Computed values

We ran PBEsol on orthorhombic indium(I) iodide (InI) (#63) (uniaxial [010] strain of -0.8%) and found that its strain energy is 0.248 meV/atom and its uniaxial stress (+ tensile, − compressive) is -0.284 GPa.
We ran PBE+D3(BJ) on orthorhombic TaMo3S8 (#44) (uniaxial [001] strain of +1%) and found that its strain energy is 1.007 meV/atom and its uniaxial stress (+ tensile, − compressive) is 2.014 GPa.